First-principles data

DFT-PBEsol predicts that HfLiNbO6Sr in No. 216 has a lowest zone-centre optic mode frequency (negative when imaginary) of -203.7 1/cm, a mean electronic dielectric constant ε∞ of 4.981, a long-wavelength refractive index n∞ averaged over polarisation directions of 2.232 and a signed birefringence (nε − nω) of 0.000.
SevenNet-0 (machine-learned potential) gives FeCo2Ru5 in Cmmm (remark: not the ground state; doubtful: it relaxed to a cell whose proportions differ from the given one's by over 8%) a lowest zone-centre optic mode frequency (negative when imaginary) of -46.20 1/cm.
SevenNet-0 (machine-learned potential) predicts that Co2Ni5Pt5 in No. 12 has a lowest zone-centre optic mode frequency (negative when imaginary) of 75.41 1/cm.
PET-OMat-S (machine-learned potential) gives CdCs2HP in No. 11 a lowest zone-centre optic mode frequency (negative when imaginary) of 31.01 1/cm.
DFT (LDA) gives RbRhSe2 in No. 166 a lowest zone-centre optic mode frequency (negative when imaginary) of 86.46 1/cm.
SevenNet-0 (machine-learned potential) predicts that Al3Ga2N3P2 in No. 160 has a lowest zone-centre optic mode frequency (negative when imaginary) of 48.14 1/cm.
PET-OMat-S (machine-learned potential) gives CuO6RuSr3 in No. 15 a lowest zone-centre optic mode frequency (negative when imaginary) of 90.85 1/cm.
MACE-MPA-0 (machine-learned potential) predicts that FeNiPdPt in No. 25 has a lowest zone-centre optic mode frequency (negative when imaginary) of 73.42 1/cm.
DFT (r2SCAN) gives Br3K2Tl in No. 71 a lowest zone-centre optic mode frequency (negative when imaginary) of 39.21 1/cm.
PET-OMat-S (machine-learned potential) gives HfCo2Al5 in I4/mmm a lowest zone-centre optic mode frequency (negative when imaginary) of 130.7 1/cm.
PET-OMat-S (machine-learned potential) gives Ac2S2Te in No. 164 a lowest zone-centre optic mode frequency (negative when imaginary) of 56.13 1/cm.
SevenNet-0 (machine-learned potential) gives Al2Cu4Ni in No. 166 a lowest zone-centre optic mode frequency (negative when imaginary) of 54.34 1/cm.
hybrid DFT (HSE06) predicts that FeGa3Rh2 in No. 123 has a lowest zone-centre optic mode frequency (negative when imaginary) of 95.67 1/cm.
DFT (r2SCAN) gives AlGaInSb3 in No. 8 (under uniaxial strain of -1.5% in the [001] direction) a lowest zone-centre optic mode frequency (negative when imaginary) of 50.07 1/cm.
PET-MAD-S 1.6 (machine-learned potential) gives AgAlBr3H in No. 1 a lowest zone-centre optic mode frequency (negative when imaginary) of 34.24 1/cm.
PET-OMat-S (machine-learned potential) predicts that Al3NiCu2 in P4mm has a lowest zone-centre optic mode frequency (negative when imaginary) of 122.1 1/cm.
hybrid DFT (HSE06) gives Br6MgTi in No. 148 a lowest zone-centre optic mode frequency (negative when imaginary) of 61.70 1/cm.
MACE-MPA-0 (machine-learned potential) gives NbO8Ti3 in No. 65 a lowest zone-centre optic mode frequency (negative when imaginary) of -274.4 1/cm.
DFT (LDA) gives As2Cr in No. 187 a lowest zone-centre optic mode frequency (negative when imaginary) of 171.8 1/cm.
DFT-PBEsol predicts that C2TiZr in No. 164 has a lowest zone-centre optic mode frequency (negative when imaginary) of 111.9 1/cm.
DFT-PBEsol predicts that GeSi in No. 187 has a lowest zone-centre optic mode frequency (negative when imaginary) of 60.21 1/cm.
SevenNet-l3i5 (machine-learned potential) gives FeCoNi2 in Pmmm a lowest zone-centre optic mode frequency (negative when imaginary) of 104.3 1/cm.
DFT-PBEsol gives CoCuRuTa in No. 47 a lowest zone-centre optic mode frequency (negative when imaginary) of 144.9 1/cm.
r²SCAN+D3(BJ) predicts that C5H8F4N2O in No. 15 (at a pressure of 1.5 GPa) has a lowest zone-centre optic mode frequency (negative when imaginary) of 20.48 1/cm.